First-principles data

Q: What does MACE-MPA-0 (machine-learned potential) give for Ag5Nb [P4/mmm, #123]?
A: The enthalpy of formation is 0.1 eV per atom.

Task: estimate the PET-MAD-S 1.6 (machine-learned potential) result for C3Ge4Mo6Pb [R3m, #160].
Answer: enthalpy of formation 0.6 eV per atom

Task: estimate the HSE06 result for W2Ru7Pt [P3m1].
Answer: enthalpy of formation 0.0 eV per atom

Task: estimate the BLYP result for LaAu4Cd3 [P4/mmm] (remark: doubtful: it includes the strain energy of another functional's geometry).
Answer: enthalpy of formation -0.3 eV per atom